First-principles data

Formula & Space group & Method & Computed smallest direct gap [eV] \\
\hline
orthorhombic Cs₂Ag₂HfSe₄ & C222 & vdW-DF3-opt1 & 2.079 \\